First-principles data

Calculations on gaseous V(OiPr)2 (name: diisopropoxovanadium) with ωB97M-V//ωB97X-D3(BJ) yield a V-centred 4s character of the orbital holding the additional electron in the structurally relaxed anion of 58 %, a V-centred 3d character of the orbital holding the additional electron in the structurally relaxed anion of 29 %, a fraction of the excess-electron orbital not spanned by the occupied free-atom shells at the anion equilibrium geometry of 10 % and a root-mean-square (RMS) radius of the orbital occupied by the extra electron in the geometry-optimized anion of 2.5 Å.
Calculations on gaseous VCl (name: vanadium monochloride) with ωB97M-V//ωB97X-D3(BJ) yield a V-centred 4s character of the orbital holding the additional electron in the structurally relaxed anion of 79 %, a fraction of the excess-electron orbital not spanned by the occupied free-atom shells at the anion equilibrium geometry of 14 % and a root-mean-square (RMS) radius of the orbital occupied by the extra electron in the geometry-optimized anion of 2.5 Å.
With ωB97M-V//ωB97X-D3(BJ), we obtain for gaseous VO(OMe) (name: methoxooxovanadium) a V-centred 4s character of the orbital holding the additional electron in the structurally relaxed anion of 56 %, a V-centred 3d character of the orbital holding the additional electron in the structurally relaxed anion of 26 %, an O-centred 2p character of the orbital holding the additional electron in the structurally relaxed anion of 7 %, a fraction of the excess-electron orbital not spanned by the occupied free-atom shells at the anion equilibrium geometry of 11 % and a root-mean-square (RMS) radius of the orbital occupied by the extra electron in the geometry-optimized anion of 2.0 Å.